{"formula": "Al(EtCp)Cl2 adsorbed on Al-terminated Ni2Al3(10-11)", "xc": "rev-vdW-DF2", "shortest bond from adsorbate Al to surface Al [Å]": 2.52, "shortest bond from adsorbate Cl to surface Al [Å]": 2.37, "longest C-C bond length within the adsorbate [Å]": 1.52, "longest Al-C bond length within the adsorbate [Å]": 2.49, "Al-Cl bond length within the adsorbate [Å]": 2.41}
{"formula": "Al(N(CH3)3) adsorbed on Al-terminated NiAl(100)", "xc": "rev-vdW-DF2", "shortest bond from adsorbate Al to surface Al [Å]": 2.60, "Al-N bond length within the adsorbate [Å]": 2.08, "C-N bond length within the adsorbate [Å]": 1.48}
{"formula": "Al(C2H5)2Cl adsorbed on Al-terminated D023-ZrAl3(110)", "xc": "rev-vdW-DF2", "remark": "some starts fell apart, so it may be short-lived", "shortest bond from adsorbate Al to surface Al [Å]": 2.75, "shortest bond from adsorbate Al to surface Zr [Å]": 2.86, "shortest bond from adsorbate C to surface Al [Å]": 2.11, "shortest bond from adsorbate Cl to surface Al [Å]": 2.37, "longest Al-C bond length within the adsorbate [Å]": 2.48, "C-C bond length within the adsorbate [Å]": 1.53}